Simulation summary

Task: estimate the r2SCAN meta-GGA result for Fe on Ga's site with added H near the interface of SiO2 on the polar faces of GaN (3.2 Å into the GaN from interface 1, the Ga face, (0001), of GaN against SiO2) (remark: one site in one model; its depth differs with its charge; not checked against measurements).
Answer: dissociation energy for release of a free H atom, defect charge q = +1 in both initial and final states 3.16 eV, dissociation energy for release of a free H atom, defect charge q = 0 in both initial and final states 2.33 eV, dissociation energy for release of a free H atom, defect charge q = -1 in both initial and final states 1.90 eV, E_bind(H) (relative to the isolated atom, εF at the VBM of GaN, positive if exothermic) 3.07 eV, energy released on binding a free H atom with the Fermi level in the middle of the GaN band gap 2.33 eV and BE w.r.t. free H atom (positive = bound, EF at GaN CB edge) 2.10 eV

Task: estimate the r2SCAN meta-GGA result for H-decorated P_C near the interface of SiO2 on 4H-SiC(11-20) (4H-SiC side, 2.1 Å from interface no. 1) (remark: one site in one model; not checked against measurements).
Answer: dissociation energy for release of a free H atom, defect charge q = 0 in both initial and final states 2.42 eV, dissociation energy for release of a free H atom, defect charge q = -1 in both initial and final states 0.85 eV, energy gain on capture of a neutral H atom from vacuum (Fermi level at the centre of the 4H-SiC gap, positive if exothermic) 2.42 eV and binding energy relative to an isolated H atom with the Fermi level at the conduction band minimum of 4H-SiC (positive = bound) 1.76 eV

Q: What does HISS give for an O dangling bond (backed by two Hf) with added H near the interface of amorphous HfO2 on monolayer MoS2 (1.2 Å into the amorphous HfO2 from interface 2) (remark: one site in one model; the defect moves or rebonds away from this site; a lower structure may be missing; not checked against measurements)?
A: The atomic H binding energy (positive if bound), EF at the VBM of single-layer MoS2 is 4.19 eV.

Q: What does HSE06 hybrid DFT give for an O vacancy with added H near the interface of Al2O3 on GaN(0001) (2.7 Å into the amorphous Al2O3 from interface 1, the Ga face, (0001), of GaN against Al2O3) (remark: one site in one model; includes a wider rearrangement of the stack; a lower structure may be missing; the passivant doesn't stay bonded at the defect; its depth differs with its charge; not checked against measurements)?
A: The E_bind(H) (relative to the isolated atom, εF at the VBM of GaN, positive if exothermic) is 3.41 eV and the energy released on binding a free H atom with the Fermi level in the middle of the GaN band gap is 1.81 eV.

Q: What does HISS give for a Si dangling bond (backed by one Ge, one O and one Si) with added H near the interface of SiO2 on Si0.5Ge0.5(001) strained to Si (depth in Si0.5Ge0.5 = 0.7 Å, relative to interface 2) (remark: one site in one model; a lower structure may be missing; the same calculation in HSE06 missed its lab check)?
A: The dissociation energy for release of a free H atom, defect charge q = 0 in both initial and final states is 3.39 eV, the E_bind(H) (relative to the isolated atom, εF at the VBM of Si0.5Ge0.5, positive if exothermic) is 3.18 eV, the energy released on binding a free H atom with the Fermi level in the middle of the Si0.5Ge0.5 band gap is 3.39 eV and the BE w.r.t. free H atom (positive = bound, EF at Si0.5Ge0.5 CB edge) is 3.39 eV.

Task: estimate the HISS result for an N dangling bond (backed by two Si) with added H near the interface of Si3N4 on the polar faces of Al0.25Ga0.75N (3.3 Å into the amorphous Si3N4 from interface 1, the metal face, (0001), of Al0.25Ga0.75N against Si3N4) (remark: one site in one model; a lower structure may be missing; not checked against measurements).
Answer: dissociation energy for release of a free H atom, defect charge q = 0 in both initial and final states 4.87 eV and E_bind(H) (relative to the isolated atom, εF at the VBM of Al0.25Ga0.75N, positive if exothermic) 4.38 eV

Task: estimate the r2SCAN meta-GGA result for substitutional carbon (C_O) with additional hydrogen near the a-HfO2/a-InGaZnO4 heterointerface (6.1 Å deep in a-InGaZnO4, measured from interface 1) (remark: one site in one model; includes a wider rearrangement of the stack; an unsure charge correction; its depth differs with its charge; not checked against measurements).
Answer: dissociation energy for release of a free H atom, defect charge q = +4 in both initial and final states 0.86 eV

Q: What does r2SCAN meta-GGA give for P on Si's site with added H near the interface of SiO2 on Si(001) (7.8 Å into the Si from interface 1) (remark: one site in one model; the passivant doesn't stay bonded at the defect; not checked against measurements)?
A: The Eb vs. free H atom (EF = EV of Si, positive if bound) is 0.91 eV, the hydrogen binding energy referenced to the free atom for a Fermi level in the middle of the silicon band gap (positive when bound) is 1.20 eV and the BE relative to gas-phase atomic H (EC − EF = 0 in Si, positive = favorable binding) is 1.57 eV.